formula & symmetry & system & method & remark & result \\
\hline
monoclinic Hg3SSe2 & Cm, monoclinic & substitutional In on the Hg site (InHg) (next to 1 S and 3 Se), substitution level 1/18 & r2SCAN meta-GGA & - & unit cell dimension a 7.504 Å; unit cell dimension b 13.00 Å; cell parameter along the c axis 7.026 Å; mean dopant–neighbour distance over the 4 closest atoms 2.601 Å; relative variation of the volume per atom 0.679 % \\
monoclinic Y2GaSnGe & Cm, monoclinic & - & optPBE-vdW & doubtful: it includes the strain energy of another functional's geometry & ΔE_mix vs. Immm Y2GaGe2 and Immm Y2GaSn2 19.29 meV per atom \\
Ca4AsS2Cl & I4/mmm & Si substituting for As, 1 in 4 & GGA-PBEsol & - & net μ_spin per cell 0.949 μB; maximum local spin moment 0.388 μB \\
orthorhombic Sc3Fe4Ge2Si2 & Immm, orthorhombic & - & HSE06 hybrid DFT & not the ground state & DOS within ~0.4 eV of E_F 0.330 states/eV per atom; spin polarisation near the Fermi level -20.09 %; maximum local spin moment 3.015 μB \\
cubic Ni3Si & Pm-3m, cubic & - & MS-B86bl & - & DOS within ~0.4 eV of E_F 0.586 states/eV per atom \\
hexagonal Mg2Cu3Zn & P6_3/mmc, hexagonal & neutral Mg-on-Zn antisite defect (MgZn), supercell size: 36 atoms, reference: pure elements & DFT-LDA & doubtful: it includes the strain energy of another functional's geometry & E_f 0.59 eV \\
tetragonal Pt2Pd & I4/mmm, tetragonal & substitutional Ga on the Pt site (GaPt), substitution level 1/18 & optB88-vdW & - & DOS within ~0.4 eV of E_F 1.352 states/eV per atom \\
Mg2ZnS3 & Cc & Bi substituting for Mg (site 2 of 2), 1 in 12 & DD-PBE0 & - & calculated largest gap near E_F 1.803 eV; calculated highest occupied to lowest unoccupied eigenvalue gap 1.803 eV; net μ_spin per cell 1 μB; maximum local spin moment 0.305 μB \\
monoclinic MgIn2 & C2/c, monoclinic & substitutional Cu on the Mg site (CuMg), substitution level 1/8 & GGA-PBEsol & - & unit cell dimension a 6.416 Å; unit cell dimension b 6.408 Å; cell parameter along the c axis 13.83 Å; mean dopant–neighbour distance over the 12 closest atoms 3.133 Å; relative variation of the volume per atom -2.057 % \\
orthorhombic Hf3Ti2C2N3 & Imm2, orthorhombic & neutral C vacancy (VC) (next to 2 Hf and 4 Ti), 50 atoms per supercell & GGA-PBEsol & - & DOS within ~0.4 eV of E_F 0.302 states/eV per atom \\
orthorhombic Nb7Mo5 & Cmmm, orthorhombic & substitutional Ti on the Mo site (TiMo) (next to 4 Mo and 4 Nb), substitution level 1/10 & HISS & - & DOS within ~0.4 eV of E_F 0.749 states/eV per atom \\
rock-salt SnAs & Fm-3m, cubic & (110) face, 12.1 Å thick layer & GGA-PBEsol & - & surface formation energy 0.61 J/m² \\
monoclinic BaSrGa2F10 & C2, monoclinic & - & SevenNet-l3i5 (machine-learned potential) & - & transverse wave speed c_T in a polycrystalline solid 2.153 km s⁻¹; elastic Debye temperature θ_D 280.3 K \\
tetragonal Hf3TiN4 & P4/mmm, tetragonal & substitutional C on the N site (CN) (next to 2 Hf and 4 Ti), substitution level 1/16 & GGA-PBEsol & - & substitution energy 1.42 eV \\
D022 NbPd3 & I4/mmm, tetragonal & substitutional Ta on the Nb site (TaNb), substitution level 1/9 & HSE06 hybrid DFT & - & substitution energy -0.27 eV \\
Cu5Si & P-62m & - & HSE06 hybrid DFT & - & DOS within ~0.2 eV of E_F 0.256 states/eV per atom \\
Mn4GaGe3 & R3 & neutral Ge-on-Ga antisite, 32-atom cell & DFT-LDA & - & DOS within ~0.4 eV of E_F 0.685 states/eV per atom; spin polarisation near the Fermi level -2.87 % \\
monoclinic Ag2HgSiS3Se & Cm, monoclinic & substitutional Fe on the Si site (FeSi), substitution level 1/4 & GGA-PBEsol & doubtful: the moment doesn't fit the electron count, so bands are partly filled on this k-mesh & net μ_spin per cell 3.334 μB; maximum local spin moment 2.664 μB \\
MgAg2SiTe3S & Cm & - & GGA-PBEsol & - & transverse wave speed c_T in a polycrystalline solid 1.685 km s⁻¹; elastic Debye temperature θ_D 186.7 K \\
tetragonal Cs4CrTe4 & I-42m, tetragonal & - & r2SCAN meta-GGA & - & enthalpy of formation -0.98 eV atom⁻¹ \\
monoclinic Hg8S6TeSe & Cm, monoclinic & - & r2SCAN+SOC & doubtful: it includes the strain energy of another functional's geometry & ΔE_mix vs. Pm Hg4S3Te and Pm Hg4S3Se 0.573 meV per atom \\
In2Al2SeS3 & Cm & - & GGA-PBEsol & - & enthalpy of formation -0.73 eV atom⁻¹ \\
rhombohedral Bi2Se3 & R-3c, rhombohedral & (0001) face, 13.0 Å thick layer & DFT-LDA & - & ionization potential (IP) 5.07 eV \\
orthorhombic BaScAgS2Se & Cmcm, orthorhombic & - & r2SCAN meta-GGA & - & unit cell dimension a 4.048 Å; unit cell dimension b 13.88 Å; cell parameter along the c axis 10.27 Å \\